{"formula": "1T-hafnium disulphide", "case": "Sr(Hf)", "xc": "r²SCAN+rVV10 with HSE06 band edges", "remark": "a charge may not be stable; a further charge may be stable", "highest stable charge state [e]": 2}
{"formula": "rhombohedral BaTiO3", "sg": "R3m", "case": "Au on Ti's site", "xc": "r²SCAN with HSE06 band edges", "highest stable charge state [e]": 1, "lowest stable charge state q [e]": -3}
{"formula": "YAG (yttrium aluminum garnet)", "case": "K(i)", "xc": "r²SCAN with HSE06 band edges", "remark": "a lower state may be missing; a further charge may be stable", "highest stable charge state [e]": 1, "lowest stable charge state q [e]": 0.00}
{"formula": "Si2CN4", "sg": "Aea2", "case": "Cu on Si's site", "xc": "hybrid DFT (HSE06)", "remark": "this method missed its lab check", "highest stable charge state [e]": 2}
{"formula": "ordered Hf0.5Zr0.5O2", "sg": "#65", "case": "Be(Zr)", "xc": "DD-RSH-CAM", "remark": "a further charge may be stable", "highest stable charge state [e]": 3, "lowest stable charge state q [e]": -2}
{"formula": "InAl3P4", "sg": "P-43m", "case": "interstitial Pd, an ordered alloy", "xc": "hybrid DFT (HSE06)", "remark": "a lower state may be missing; a further charge may be stable; this method missed its lab check", "highest stable charge state [e]": 1, "lowest stable charge state q [e]": 0.00}
{"formula": "ordered Mg0.75Cd0.25Te", "sg": "#215", "case": "Ti(i), ordered phase of the alloy", "xc": "hybrid DFT (HSE06)", "remark": "a lower state may be missing; a charge may not be stable; a further charge may be stable; this method missed its lab check", "highest stable charge state [e]": 3}
{"formula": "ordered Ga0.875Al0.125As", "sg": "#216", "case": "Pb(Al), ordered phase of the alloy", "xc": "r²SCAN with HSE06 band edges", "remark": "this method missed its lab check", "highest stable charge state [e]": 1, "lowest stable charge state q [e]": 0.00}
{"formula": "tetragonal PbTiO3", "sg": "P4mm", "case": "Re on Ti's site", "xc": "r²SCAN with HSE06 band edges", "highest stable charge state [e]": 3, "lowest stable charge state q [e]": 0.00}